crystal  space group  system  theory  computed electronic band gap [eV]
In4Sn  P4/nbm  (101) surface, 9.2 Å film  LDA  0.00
ordered Ga$_{0.5}$Al$_{0.5}$As$_{0.5}$Sb$_{0.5}$(100) slab  Pmm2, orthorhombic  10.5 Å film  HSE06  0.96
BiAsSe$_2$S  C2/m, monoclinic  -  SCAN0  1.18
AuCu2In4  -  (100) film, about 11 Å thick (on the ordered crystal's own axes), with Cd for the outermost In  r2SCAN  0.00
BaYPd2Ga2  P-3m1  (11-20) surface, 4.5 Å film  HISS  0.00
W$_4$C$_3$(11$\bar{2}$0) slab  R$\bar{3}$m, rhombohedral  6.0 Å film  HSE06  0.00
Ta$_4$Nb$_2$Al$_7$  R3m, rhombohedral  -  PBEsol+DMFT  0.00
Rh$_8$CoNi  P2/m, monoclinic  -  WC  0.00
PtPdV6Si2Ge2  Pm  -  HISS  0.00
InGa$_2$P$_3$(100) slab  C2, monoclinic  5.9 Å film  PBEsol  0.45
GaAlCl4  P21/c  (001) surface, 9.4 Å film  HSE06  5.36
Zr$_4$RuAlC$_2$(11$\bar{2}$0) slab  P$\bar{6}$m2, hexagonal  6.5 Å film  r²SCAN+SOC  0.00